Computed values

Formula & Case & Functional & Remark & per-cell gain in infrared absorption intensity, given as that of one equally tall line [km/mol] \\
\hline
Si(100)-(2×1)-H phase with all dimers doubly occupied as H–Si–Si–H & gain peak (mostly the symmetric stretch of H bonded to Ru and Si) in the infrared difference spectrum (after less before, reacting groups only, field normal to the surface, 20 cm-1 line width) of the step Si-H* + Ru(EtCp)(dmpd) → Si-Ru(EtCp)* + Hdmpd (dmpd = 2,4-dimethylpentadienyl), cell area 1.2 nm² & r2SCAN+rVV10 & not checked against measurements; the product may have lower forms & 8.9 \\
β-Si$_{3}$N$_{4}$(0001) with 6.0 NH$_{2}$/nm² and 6.0 NH/nm² & gain peak (mostly the antisymmetric C-H stretch of CH3 bonded to C) in the infrared difference spectrum (after less before, reacting groups only, field normal to the surface, 20 cm-1 line width) of the step N-H* + Si(nPr)(OMe)3 → N-Si(nPr)(OMe)2* + MeOH, cell area 1.5 nm² & r2SCAN+rVV10 & not checked against measurements; the product may have lower forms & 46 \\
α-cristobalite SiO$_{2}$(101) with a single-silanol density of 4.9 nm⁻² & gain peak (mostly the bend of OH bonded to Hf and Si) in the infrared difference spectrum (after less before, reacting groups only, field normal to the surface, 20 cm-1 line width) of the step O-HfCl3* + H → O-HfCl2* + HCl (earlier: HfCl4 binds at O-H and loses Cl as HCl), cell area 1.6 nm² & r2SCAN+rVV10 & not checked against measurements; the product may have lower forms & 120 \\